Simulation summary

Calculations on the reaction Mo(CO)6 → Mo(CO)5* + CO on aminated monoclinic HfO2(001) with 3.8 × 10¹⁴ cm⁻² bridging NH2 and 3.8 × 10¹⁴ cm⁻² bridging OH (simulation cell cross-section 1.06 nm²) with optB88-vdW//r2SCAN+rVV10 (remark: not checked against measurements; the slab has a lower form) yield a ΔE_r for forming the adsorbed products from the non-interacting reactants of 0.12 eV, a ΔE_r for non-interacting reactants going to non-interacting products of 0.39 eV and an energy required to desorb the gaseous product of 0.27 eV.